Computed values

single HF molecule + free-standing monolayer h-BN with a 4-atom pore (an N and its three first neighbours missing) and 6 rim atoms each terminated by one H was studied in RPBE-D3(0) on r2SCAN+rVV10 geometries (remark: r2SCAN+rVV10 missed its lab check on the few such cases measured; partly strain, at r2SCAN+rVV10's lattice constant), where its permeation transition-state energy relative to the gas phase equals 0.193 eV and its translocation barrier measured from the physisorption minimum equals 0.52 eV.

Within DD-PBE0 on HSE06 geometries, Os on Ga's site in zinc-blende GaAs (space group F-43m) (charge 0, spin 1/2, about C3v symmetry, nucleus: Os with 4 As at 2.38 to 2.40 Å, part of the defect and with the most spin) (remark: transition-metal guests' couplings missed their lab check; sensitive to the k-mesh; the orbital term is left out, and may be large; the isotropic part lacks core polarization) is found to have an Os-189 anisotropic HFCC b (A∥ = a + 2b) of 77.4 MHz.

the gas-phase ligand-exchange reaction Si(OCH3)4 + AlCl3 → SiCl(OCH3)3 + Al(CH3O)Cl2 was studied in ωB97X-D3(BJ), where its d(Si–Cl) of the new bond in the first product equals 2.06 Å, its Mayer bond order of the first product's new silicon–chlorine bond equals 1.11, its charge on Si in the first product from Hirshfeld population analysis equals 0.51 e, its new Al–O bond length in the second product equals 1.67 Å, its Mayer bond index for the Al-O bond formed in the second product equals 1.25 and its Hirshfeld charge of the aluminum atom in the second product equals 0.60 e.

Within DFT-PBEsol, randomly placed Ta atoms on Ti sites in TiN (space group Fm-3m) (2.9 per 100 lattice sites, or 6% of the Ti sites) is found to have a typical d_NN(Ta–Ta) of 4.49 Å, a typical shortest Ta–Ti distance for each Ta atom of 2.99 Å, a typical shortest Ta–N distance for each Ta atom of 2.12 Å, a typical d_NN(Ti–Ti) of 2.96 Å, a typical shortest Ti–N distance for each Ti atom of 2.10 Å and a typical d_NN(N–N) of 2.97 Å.

N on Si's site next to interstitial Ni in diamond cubic Si (space group Fd-3m) (net spin 1 μB at charge 0 and 0 μB at charge -1) was studied in HISS (remark: such barriers missed their lab check, and real ones can be far lower), where its classical e⁻ capture barrier (CCD curve crossing, q_initial = 0) equals 0.74 eV, its Marcus electron-capture barrier, q = 0 equals 0.61 eV and its Marcus barrier for hole capture in charge state -1 equals 0.43 eV.

Within r2SCAN+rVV10//rev-vdW-DF2, COOH* on p-cymene-precovered Ru(0001) (0.6 cymene/nm²) (1.59 nm² cell, cymene: p-cymene) (remark: the same calculation in rev-vdW-DF2 missed its lab check on clean surfaces; the clean surface's cell may differ in width) is found to have a ΔΔE_ads vs. clean surface (positive = weaker binding) of -0.13 eV.

Within PBE0-D3(BJ)/SMD//B3LYP-D4, the aqueous cleavage of the Si-Si bond of SiH(SiH3)(OH)-SiH3 (a cluster model of silicon) by water (helped by NH3) (3 further explicit waters, etchant at 1 mol/L, associative path) (remark: this method missed its lab check) is found to have a relative Gibbs energy of the post-reaction complex (25 °C, separated reactants as zero) of -57.2 kJ mol⁻¹.

Within rev-vdW-DF2//r2SCAN+rVV10, the reaction Cl(g) → Cl(surface) on initially bare Co(0001), after adsorbing 4.8 Cl per nm² (0.63 nm² cell) (remark: r2SCAN+rVV10 missed its lab check) is found to have a coverage-averaged reaction energy, 0 → this coverage of -3.77 eV.

The band of the antisymmetric C-H stretch of CH3 bonded to N (4 modes per cell) at the reacting site before the step SiMe3* → SiMe2* + Me* (earlier: SiMe3(NMe2) dissociates at its bond to NMe2) on uncovered (111) face of aluminum (computational cell 1.1 nm² in area) was studied in rev-vdW-DF2, where its d_avg of the bonds involved in the stretching mode equals 1.105 Å.

Within r2SCAN+rVV10//rev-vdW-DF2, the reaction between adsorbed Rh(acac)3 and one O adatom that leaves Rh(CH3C(O)CHC(CH2)O)(acac)2 and OH bound to Rh(100) (acac: acetylacetonate) (remark: the same calculation in rev-vdW-DF2 missed its lab check) is found to have an energy barrier measured from the isolated adsorbed reactants of 0.94 eV.

Within r2SCAN+rVV10, the etch step (*Ge)2(*GeH)Si(OH) + H2O(g) → (*Ge)2Si(OH)2 + *GeH2 (H2O breaking the Si-Ge dimer bond) on Si0.5Ge0.5(100)-(2×1), with one H on each dimer atom (at the Si that starts bonded to O at 1.66, Ge at 2.39, Ge at 2.39 and Ge at 2.46 Å, whose 2.46 Å bond breaks, 1.22 nm² cell) (remark: one random arrangement of the alloy) is found to have a barrier ZPE correction (referenced to the adsorbed initial state) of -0.02 eV and a ΔZPE for reactant adsorption of 0.08 eV.

The (100) surface of ZrAl3 (space group I4/mmm) (D023 structure, 16.0 Å slab, relaxed in the 1×1 cell, cut between atomic planes 2.00 Å apart, with Zr and Al outermost on both sides, for the Al atom 0.23 Å below the outermost atom) was studied in DFT-r2SCAN, where its atomic displacement along the outward surface normal from the bulk-truncated position equals -0.08 Å, its lateral atomic relaxation from the bulk-truncated position equals 0.03 Å, its q_Bader equals -0.39 e and its closest Al–Al separation equals 2.772 Å.